Calculated properties

TaAs (space group I41md), free-standing 1.8 nm thick (112) film, 16 atomic layers, unlike faces with the top one Ta-terminated / r²SCAN (remark: magnetic here, unlike the bulk, perhaps spuriously; functionals differ widely on its moments) / density of states at the Fermi level: 0.201 states/(eV atom)
exchange reaction SiH(CH3)3(g) + Zn(C2H5)2(g) → Si(CH2CH3)(CH3)3(g) + ZnH(C2H5)(g) / transition-state theory with Eckart tunneling on r2SCAN-D4//ωB97X-D3(BJ) (remark: not checked against measurements) / log10 of the rate constant in cm³ molecule⁻¹ s⁻¹ (100 °C, high-pressure limit): -33.8 / log10 of the rate constant in cm³ molecule⁻¹ s⁻¹ (200 °C, high-pressure limit): -30.0 / log10 of the rate constant in cm³ molecule⁻¹ s⁻¹ (300 °C, high-pressure limit): -27.4 / log10 of the rate constant in cm³ molecule⁻¹ s⁻¹ (400 °C, high-pressure limit): -25.6
amorphous Na2Si2O5, reaction Si-O + H2O → Si-OH + H-O of one molecule with one Si-O bond, at one 1.63 Å bond picked as typical, with the attacked Si bonded to 4 O, and the leaving O to 2 Si and 1 Na at angles of 117° and 122° to the bond / r2SCAN+rVV10 (remark: this method missed its lab check on reaction energies; a learned potential made the glass; other bonds change too; the search is unsure in glasses with a metal) / reaction energy (from the free gas and the empty glass, negative if favourable): -0.08 eV
amorphous In-Ga oxide (In:Ga = 1:1), O atom (neighbours Ga at 1.89 Å (which has 4 O), In at 2.08 Å (4 O), In at 2.18 Å (5 O); 2.12 Å from the defect) at an O vacancy (charge +2; the missing O was bonded to 2 In and 1 Ga; nearest metals In at 2.2 Å, In at 2.4 Å, Ga at 2.8 Å, Ga at 3.1 Å and Ga at 3.4 Å), 1 eV broadening, energy scale calibrated to ZnO's measured peak / r2SCAN with a full core hole (remark: such values missed their lab check; a learned potential made the glass; includes a lasting rearrangement of the glass) / onset of the O K-edge absorption (where the cross-section reaches 0.25 Mb): 531.45 eV / centroid of the O K-edge absorption (over 528 to 548 eV): 538.41 eV / peak energy of the O K-edge absorption (1st of 4 peaks): 533.1 eV / peak energy of the O K-edge absorption (2nd of 4 peaks): 537.7 eV / peak energy of the O K-edge absorption (3rd of 4 peaks): 540.4 eV / peak energy of the O K-edge absorption (4th of 4 peaks): 544.6 eV
solid In3(C2H6Sb)3(Me)6 (C2H6Sb has SMILES [CH3][Sb-][CH3]), molecular crystal, space group P21/c, 4 formula units per primitive cell / rev-vdW-DF2 / density: 2.435 g/cm³ / lattice constant along the unique axis: 10.278 Å / lowest optical phonon wavenumber at Γ: 1 cm-1
MFM capacitor at 0 V (ferroelectric: Pca21 ZrO2 (001), both electrodes: Ni-terminated NiSi2 (001)), 8 cation planes thick, fluorite-type NiSi2 strained to fit the film, abrupt single-domain model, polarization counted from cubic fluorite / PBEsol on r2SCAN+rVV10 geometries (remark: the same calculation in HSE06 missed its lab check; the electrode is strained by up to 5.8%) / electron barrier (interface that the polarization points away from): 2.07 eV / electron barrier (interface that the polarization points toward): 2.22 eV / hole barrier (interface that the polarization points away from): 1.75 eV / hole barrier (interface that the polarization points toward): 1.60 eV
gas-phase reaction Zr(allyl)(NMe2)3 → Zr(NMe2)3 + allyl / r2SCAN-D4//PBE0-D3(BJ) (remark: not checked against measurements) / bond dissociation enthalpy at 298 K: 246.0 kJ/mol
Si, germanium–hydrogen defect pair (Ge_Si–H_i), net spin 1 μB at charge 0 and 0 μB at charge -1, in a metastable form at charge 0 / DD-r2SCAN + one-dimensional multiphonon theory with HSE06 coupling (remark: one charge is never the lowest (negative U); from an extrapolated curve; other routes probably dominate; such values missed their lab check badly, and real capture can be far faster) / direct multiphonon capture cross-section at 300 K (electron capture at charge 0): 2.7e-22 cm²
the gas-phase reaction AlEt2Cl → AlEtCl + Et / CCSD(T)//PBE0-D3(BJ) (remark: not checked against measurements) / bond dissociation enthalpy at 298 K: 321.6 kJ/mol
the aqueous cleavage of the Si-O bond of Si(CH3)3-OSi(OH)3 (a cluster model of a silylated oxide or low-k film) by H2F3⁻, 3 further explicit waters, etchant at 1 mol/L, direct path with no adduct / LC-ωPBE-D3(BJ)/SMD//B3LYP-D4 (remark: this method missed its lab check; the change with temperature is unreliable) / log10 of the Eyring rate per bond in s⁻¹ (80 °C, 1 mol/L of etchant): -1.7
amorphous oxide with a metal composition of In:Ga:Zn = 1:1:2, O atom (bonded to 1 In and 2 Ga; 2.82 Å from the defect) at interstitial H (charge +1; as a hydroxyl; nearest metals Ga at 2.3 Å, Zn at 2.4 Å, Ga at 2.7 Å, Zn at 2.9 Å and Ga at 3.6 Å) / HSE06 on r2SCAN geometries (remark: such values missed their lab check; a learned potential made the glass) / quadrupole coupling C_Q of ¹⁷O: 5.09 MHz
α-quartz SiO2 (space group No. 154), oxygen-vacancy-assisted migration of oxygen-site sulfur, path: the lowest for long-range travel along one line, charge 0 / r²SCAN (remark: a rival form or path lies close; not checked against measurements) / lowest principal value of the saddle's elastic dipole less the ground state's orientation average (positive if it expands the crystal): -12.1 eV / middle principal value of the saddle's elastic dipole less the ground state's orientation average (positive if it expands the crystal): 5.3 eV / highest principal value of the saddle's elastic dipole less the ground state's orientation average (positive if it expands the crystal): 7.4 eV